First-principles data

| formula | system | method | remark | result |
|---|---|---|---|---|
| Si(111):H (1 H per top Si) | etch step (*Si)3Si(OH) + HF(g) → (*Si)2SiF(OH) + *SiH (HF breaking the Si-Si back bond), 1.15 nm² cell | transition-state theory on rev-vdW-DF2//r²SCAN+rVV10 | r2SCAN+rVV10 missed its lab check on barriers | log₁₀ of the barrier-crossing rate (s⁻¹ per free site) from the gas phase at 25 °C and 1 Torr -18.8; log₁₀ of the barrier-crossing rate (s⁻¹ per free site) from the gas phase at 250 °C and 1 Torr -9.6; log₁₀ of the barrier-crossing rate (s⁻¹ per free site) from the gas phase at 600 °C and 1 Torr -4.6; base-10 logarithm of the first-order rate constant in s⁻¹ for reaction of the adsorbed reactant at 25 °C -16.2; base-10 logarithm of the first-order rate constant in s⁻¹ for reaction of the adsorbed reactant at 250 °C -4.3; base-10 logarithm of the first-order rate constant in s⁻¹ for reaction of the adsorbed reactant at 600 °C 2.1 |
| Ti2CS MAX phase | r2SCAN structure | DFT-PBEsol | - | specific Sharvin conductance, (0001) plane 0.219 ×10¹⁵ S/m²; specific Sharvin conductance, (10-10) plane 0.266 ×10¹⁵ S/m²; specific Sharvin conductance, (11-20) plane 0.269 ×10¹⁵ S/m²; specific Sharvin conductance, (10-11) plane 0.267 ×10¹⁵ S/m² |
| initially clean RuAl(110) after adsorption of 1.0 Br atoms per nm² | 1.00 nm² cell | r²SCAN+rVV10 | from a provisional projection; r2SCAN+rVV10's magnetism here may be an artefact | average ICOHP of the Br-Ru bonds for added Br coordinated to 2 Ru -1.88 eV; ICOBI_avg (Br–Ru) for added Br with 2 Br–Ru bonds 0.32 |
| bare C54-TiSi2(001) | surface Si atom (bonded to 3 Si and 4 Ti, and to Al of the adsorbate; 0.6 Å below the adsorbate-free surface's top heavy atom) beside intact adsorbed AlMe3, coverage 0.64 per nm² | r²SCAN ΔSCF on r²SCAN+rVV10 geometries | its lab check passed, but had no case like this; the thin slab distorts; the surface is metastable, as it has a lower form; a bond of the surface opens | Si 2p3/2 binding energy (referenced to the Fermi level, calibrated to one measured line) 98.98 eV; Si 2p3/2 core-level shift with respect to the substrate line 0.01 eV; Si 2p3/2 BE shift from the substrate line (initial-state part only) -0.12 eV; final-state contribution to the Si 2p3/2 core-level shift relative to the substrate peak 0.13 eV |
| gaseous Mo(N2) | name: (dinitrogen)molybdenum | ωB97M-V//ωB97X-D3(BJ) | - | spin degeneracy of the electronic ground state 7 |
| one Ca atom on free-standing monolayer h-BN with a single B vacancy | at the transition state for passing through | r²SCAN+rVV10 | - | distance from the sheet's mid-plane 0.08 Å; QTAIM charge of Ca 1.45 e; Hirshfeld magnetic moment of Ca 0.07 μ_B; total spin moment M_tot 1 μ_B; shortest Ca-N distance 2.05 Å; shortest Ca-B distance 2.55 Å |
| pair of neutral Kr and Sn atoms in vacuum | lowest electronic state found, relative to the separate atoms | scalar-relativistic MP2 | not checked against measurements | interaction energy at a separation of 2.6 Å 0.494 eV; interaction energy at a separation of 2.8 Å 0.163 eV; interaction energy at a separation of 3 Å 0.013 eV; interaction energy at a separation of 3.25 Å -0.055 eV |
| one Ti atom on free-standing monolayer 1T-TiS2 with one S vacancy in the upper face | where it lands from above | r²SCAN+rVV10 | this method missed its lab check | Δz from the sheet mid-plane (positive upward) 1.33 Å |
| α-AlF3(01-12) with a single AlF3 ad-unit | reaction Al* + 3 F* + 3 HBr(g) → AlBr3(g) + 3 HF(g) at the added Al atom (originally bonded to 5 F), 1.92 nm² cell | ωB97M-V//r²SCAN+rVV10 | r2SCAN+rVV10 missed its lab check on which materials etch | energy change of the overall reaction per etched atom 3.97 eV |
| amorphous Si3N4 surface with 4.3 NH2 nm⁻² and 4.3 NH nm⁻² | GeH4 adsorbed, 1.16 nm² cell | transition-state theory on ωB97M-V//r²SCAN+rVV10 | not checked against measurements; one patch of a glass that a learned potential made; the slab has a lower form | Arrhenius activation energy for molecular desorption (250 °C) 0.28 eV; log10(k_des/s⁻¹) for molecular desorption at 150 °C 11.2; log10(k_des/s⁻¹) for molecular desorption at 250 °C 11.9; log10(k_des/s⁻¹) for molecular desorption at 350 °C 12.3; log10(k_des/s⁻¹) for molecular desorption at 450 °C 12.6 |
| Si-N bond breaking by HF (aqueous, SiO_xN_y cluster model Si(NHSiH3)(OSiH3)(OH)-NHSiH3) | 3 further explicit waters, etchant at 1 mol/L, associative path | r²SCAN-D4/SMD//B3LYP-D4 | this method missed its lab check; ωB97M-V's Si-N barriers are far below those from measured etch rates | ΔG‡ at 25 °C (maximum rise in G from the reactants or any prior minimum) 48.2 kJ/mol; log₁₀(k_TST/s⁻¹) per bond (25 °C, [etchant] = 1 M) 4.4 |
| Si22C22O33H66 model of organosilicate glass (SiCOH) with a methyl-to-silicon ratio of 1 | one He atom, at one cell's bottleneck, in a ring of 14 Si and 14 O atoms, centred 1.59 Å from the nearest atom of the undisturbed glass, closest contact He to H 2.17 Å | transition-state theory on r²SCAN+rVV10 | not checked against measurements; the glass is a bond-switching model; uncertain by an order of magnitude or more; a real film may be far more permeable | decimal logarithm of the permeability P (mol m⁻¹ s⁻¹ Pa⁻¹) of that simulation cell in the dilute-gas limit at 25 °C -17.3; decimal logarithm of the permeability P (mol m⁻¹ s⁻¹ Pa⁻¹) of that simulation cell in the dilute-gas limit at 200 °C -15.7; decimal logarithm of the permeability P (mol m⁻¹ s⁻¹ Pa⁻¹) of that simulation cell in the dilute-gas limit at 400 °C -14.8 |